Within r²SCAN, AgScTe₂ (R3̄m) is found to have a density of 6.30 g/cm³, an energy above competing phases of 63 meV/atom and a cohesive energy of 3.73 eV/atom.
strontium lithium hydride (LiSrH₃) (P3̄m1) was studied in GW (G₀W₀@r2SCAN), where its calculated band gap equals 4.18 eV.
HfIrGe (P-62m) was studied in GGA-PBEsol, where its net moment equals 0.00 μB per atom.
vanadium dioxide (VO₂) (P2₁/c) was studied in r2SCAN+U, where its largest atomic moment equals 0.80 μB, its magnetisation equals 0.35 T and its lead of parallel spins over the best other order equals 14 meV per magnetic atom.
Within GGA-PBE, La5Ru2Sn (I4/mcm) is found to have a volume of 29.0 Å³ per atom.
Within GGA-PBE, Lu₃NSn (Pm3̄m) is found to have a density of 10.72 g/cm³, a cohesive energy of 5.17 eV/atom and a states at Fermi level of 0.63 per eV per atom.
Within r²SCAN, BGa₂Lu₃Mg₃ (P6̄2m) (no spin) is found to have a density of 7.03 g/cm³, a cohesive energy of 3.66 eV/atom and a states at Fermi level of 0.102 per eV per atom.
Within GGA-PBE, Cl₂IRe₃S₃ (P1̄) is found to have an energy of formation of -0.61 eV per atom.
Within r2SCAN+rVV10, LuS₈TlZr₃ (Cm) is found to have a volume of 23.9 Å³ per atom.
AsSbTe₃ (P1) was studied in r2SCAN+rVV10, where its volume equals 32.5 Å³ per atom.
ordered Ba₀.₅Ca₀.₅SiO₃ (P4/mmm) was studied in r²SCAN, where its energy of formation equals -2.89 eV per atom.
Within GGA-PBE, Ta4Fe7Si6 (Im-3m) is found to have a volume of 12.8 Å³ per atom.